First-principles data

| compound | space group | functional | result |
|---|---|---|---|
| orthorhombic Cs2BrClF8 | Immm | r2SCAN shifted to the HSE06 gap | index of refraction for a-polarized light (589 nm) 1.43; n_b(589 nm) 1.79; index of refraction for c-polarized light (589 nm) 1.80 |
| triclinic Ti11O14 | P-1 | r2SCAN+U shifted to the HSE06 gap | refractive index at 589 nm in a direction 31° from the a axis 2.56; principal index of refraction at λ = 589 nm with vibration direction 17° from c 2.41; index of refraction at 8° to the b-axis for a wavelength of 589 nm 3.14 |
| orthorhombic RbSO2Br | Pmmn | r2SCAN+rVV10 shifted to the HSE06 gap | index of refraction for a-polarized light (589 nm) 2.98; n_b(589 nm) 1.77; index of refraction for c-polarized light (589 nm) 1.75 |
| orthorhombic NaAuO2 | Cmcm | r2SCAN shifted to the HSE06 gap | index of refraction for a-polarized light (589 nm) 1.75; n_b(589 nm) 2.19; index of refraction for c-polarized light (589 nm) 2.33 |
| tetragonal Fe3Se4 | I41 | r2SCAN shifted to the HSE06 gap | ordinary-ray index of refraction at a wavelength of 589 nm 2.83; index of refraction for c-polarized light (589 nm) 3.28 |
| MgGaAlS4 | Imma | r2SCAN shifted to the HSE06 gap | index of refraction for a-polarized light (589 nm) 2.58; n_b(589 nm) 2.53; index of refraction for c-polarized light (589 nm) 2.57 |
| monoclinic BaBiCuSe3 | P21/m | r2SCAN shifted to the HSE06 gap + SOC | refractive index at 589 nm in a direction 32° from the a axis 3.34; principal index of refraction at λ = 589 nm with vibration direction 46° from c 3.58; n_b(589 nm) 3.70 |
| orthorhombic CaMgSi | Pnma | r2SCAN shifted to the HSE06 gap | index of refraction for a-polarized light (589 nm) 5.50; n_b(589 nm) 4.49; index of refraction for c-polarized light (589 nm) 5.38 |